According to PET-OMAD-S (machine-learned potential), a (11-20)-oriented surface of MoIr (P-6m2) (5.5 Å thick film) has a surface energy σ of 3.13 J m⁻².
At the r2SCAN level, the (10-10) surface of NaHg2 (P6/mmm) (17.9 Å film) (remark: doubtful: it includes the strain energy of another functional's geometry) shows a surface energy σ of 0.55 J m⁻².
At the PET-OMat-S (machine-learned potential) level, a (001)-oriented surface of Mo2CoS4 (C2/m) (10.8 Å thick film) shows a surface energy σ of 1.63 J m⁻².
According to PBEsol, a (11-20)-oriented surface of SrMn2As2 (P-3m1) (4.0 Å thick film) (remark: not the ground state) has a surface energy σ of 0.89 J m⁻².
At the PBE level, a (111)-oriented surface of fcc nickel (6.1 Å thick film) shows a surface energy σ of 1.93 J m⁻². As measured, Ni (Fm-3m) has a mean surface energy of 2.28 J/m².
According to MACE-MPA-0 (machine-learned potential), a (11-20)-oriented surface of caesium dichloroiodide (CsICl2) (R-3m) (12.0 Å thick film) has a surface energy σ of 0.06 J m⁻².
According to LDA, the (010) surface of TaFeP (Pnma) (3.5 Å film) (remark: doubtful) has a surface energy σ of 3.10 J m⁻².
At the r2SCAN level, the (010) surface of Lu2AlGaB8 (Amm2) (4.6 Å film) shows a surface energy σ of 2.72 J m⁻².
According to PBEsol, a (001)-oriented surface of strontium disilicide (SrSi2) (P4132) (4.9 Å thick film) has a surface energy σ of 0.92 J m⁻².
At the RPBE level, a (001)-oriented surface of GeSiN2O (P21) (9.7 Å thick film) (remark: doubtful: it includes the strain energy of another functional's geometry) shows a surface energy σ of 1.36 J m⁻².
At the r2SCAN level, a (11-20)-oriented surface of ordered Ga0.4Al0.6As (Cm) (4.0 Å thick film) shows a surface energy σ of 0.64 J m⁻².
At the PBE level, a (100)-oriented surface of Li3Mg2 (C2/m) (7.2 Å thick film) shows a surface energy σ of 0.79 J m⁻².
According to LDA, a (100)-oriented surface of Cr3B4 (Immm) (5.8 Å thick film) (remark: doubtful: it includes the strain energy of another functional's geometry) has a surface energy σ of 4.26 J m⁻².
According to RPBE, the (001) surface of W2MoSi6 (C222) (19.9 Å film) (remark: doubtful: it includes the strain energy of another functional's geometry) has a surface energy σ of 1.81 J m⁻².
At the PBEsol level, a (0001)-oriented surface of MnFe2 (P-3m1) (4.8 Å thick film) shows a surface energy σ of 2.90 J m⁻².
According to SCAN, the (11-20) surface of In2AsSb (P3m1) (8.9 Å film) (remark: doubtful: it includes the strain energy of another functional's geometry) has a surface energy σ of 0.39 J m⁻².
According to PET-OMat-S (machine-learned potential), a (11-20)-oriented surface of ordered Sc0.5Al0.5N (R-3m) (6.1 Å thick film) has a surface energy σ of 2.29 J m⁻².
According to rev-vdW-DF2, a (001)-oriented surface of epsilon-iron monosilicide (P213) (6.6 Å thick film) (remark: doubtful: it includes the strain energy of another functional's geometry) has a surface energy σ of 2.69 J m⁻².
According to PET-OMat-S (machine-learned potential), a (11-20)-oriented surface of PbSiGe2 (R3m) (4.2 Å thick film) has a surface energy σ of 0.53 J m⁻².
According to MACE-MPA-0 (machine-learned potential), a (001)-oriented surface of rock-salt caesium chloride (Fm-3m) (3.4 Å thick film) has a surface energy σ of 0.13 J m⁻².
At the LDA level, a (001)-oriented surface of fcc aluminium (6.1 Å thick film) (remark: doubtful: it includes the strain energy of another functional's geometry) shows a surface energy σ of 1.17 J m⁻². Measurements on Al (Fm-3m) find a mean surface energy of 1.14 J/m² (in ultra high vacuum or helium).
According to PBEsol, the (11-20) surface of SnGeSTe (R3m) (6.2 Å film) has a surface energy σ of 0.42 J m⁻².
At the PET-MAD-S 1.6+D3(BJ) (machine-learned potential) level, a (100)-oriented surface of In2GaAs3 (Imm2) (4.2 Å thick film) shows a surface energy σ of 0.60 J m⁻².
According to r2SCAN, a (11-20)-oriented surface of Sn3Se2Te (P-3m1) (8.7 Å thick film) has a surface energy σ of 0.18 J m⁻².